First-principles data

Calculations on PH₃* → PH₂* + H* on Al/Ir-terminated IrAl(110) with rev-vdW-DF2 yield a P–H distance in the transition state, breaking bond of 1.50 Å, an imaginary frequency of the transition state (magnitude, rigid slab) of 147 cm^-1, a transition-state net Bader charge of the adsorbate of 0.16 e and a ZPE correction to E_a,fwd of -0.06 eV. Calculations on the reaction PH3* → PH2* + H* on Mo/N-terminated β-Mo2N(001) with rev-vdW-DF2 (remark: the saddle is mainly another motion than the bond's breaking) yield a P–H distance in the transition state, breaking bond of 1.45 Å, an imaginary frequency of the transition state (magnitude, rigid slab) of 90 cm^-1, a transition-state net Bader charge of the adsorbate of -0.05 e and a ZPE correction to E_a,fwd of -0.02 eV. With rev-vdW-DF2, we obtain for surface decomposition of PH₂* to PH* + H* on the Al termination of RuAl(100) (remark: the saddle has no imaginary mode on a rigid slab) a P–H distance in the transition state, breaking bond of 3.35 Å, a transition-state net Bader charge of the adsorbate of -2.06 e and a ZPE correction to E_a,fwd of -0.12 eV. With rev-vdW-DF2, we obtain for PH₃(ads) → PH₂(ads) + H(ads) on the Ir(111) surface (remark: the saddle is mainly another motion than the bond's breaking) a P–H distance in the transition state, breaking bond of 1.47 Å, an imaginary frequency of the transition state (magnitude, rigid slab) of 175 cm^-1, a transition-state net Bader charge of the adsorbate of 0.31 e and a ZPE correction to E_a,fwd of -0.05 eV. With rev-vdW-DF2, we obtain for H atom transfer from adsorbed PH₃ to the Al-terminated θ-CuAl₂(001) surface, leaving PH₂* a P–H distance in the transition state, breaking bond of 1.70 Å, an imaginary frequency of the transition state (magnitude, rigid slab) of 837 cm^-1, a transition-state net Bader charge of the adsorbate of -0.71 e and a ZPE correction to E_a,fwd of -0.13 eV.